DFT results

formula & space group & system & method & remark & result \\
\hline
Zr$_4$InGe & P4/mcc, #124 & - & MACE-MPA-0 (machine-learned potential) & - & bulk modulus B 93 GPa \\
Y$_6$RhTe$_2$ & P31m, #157 & neutral Rh$_{\mathrm{i}}$, 27-atom supercell, elemental reference states & HSE06 & doubtful: it includes the strain energy of another functional's geometry & energy of formation -0.51 eV \\
Pt$_8$Ge & I4/mmm, #139 & (100) facet, 4.1-Å-thick slab & r2SCAN & - & mean NN distance 2.635 Å; separation of the film's two opposite outermost atomic planes 2.600 Å; shortest interatomic distance 2.575 Å \\
MgFe$_6$Ge$_4$ & R$\bar{3}$m, #166 & (0001) facet, 19.5-Å-thick slab & SevenNet-l3i5 (machine-learned potential) & - & γ$_{surf}$ 1.35 J/m2 \\
BaSrSi & Pnma, #62 & (100) facet, 16.8-Å-thick slab & r2SCAN & - & EA 1.46 eV \\
Ti$_3$Au$_2$In & P4/mmm, #123 & - & AM05 & - & electronic density of states near the Fermi level (within about 0.4 eV) 1.212 states/eV per atom; max. atomic spin moment m$_s$ 0.009 μB \\
AsP$_3$ & - & Te$_{\mathrm{As}}$ in a sheet, 1 out of 12 & r²SCAN+rVV10 & doubtful & EA 4.34 eV \\
YCoGe & P4/nmm & neutral Y vacancy, 24-atom cell & HISS & - & electronic density of states near the Fermi level (within about 0.4 eV) 0.314 states/eV per atom \\
BaCaAu$_2$As$_2$ & P$\bar{3}$m1, #164 & (11$\bar{2}$0) facet, 6.7-Å-thick slab & optB88-vdW & doubtful: it includes the strain energy of another functional's geometry & γ$_{surf}$ 0.88 J/m2 \\
Nb$_3$Ru$_4$Cu & I4/mmm, #139 & (100) facet, 4.4-Å-thick slab & HSE06 & - & theoretical VBM–CBM gap 0.00 eV \\
PdGeS$_2$Se & C2/m, #12 & P$_{\mathrm{S}}$ (2-fold site), 1 out of 12 & r²SCAN+rVV10 & - & substitution energy E$_{sub}$ 1.70 eV \\
Mg4La2PtCu & Amm2 & - & r2SCAN & - & formation enthalpy -0.46 eV/atom \\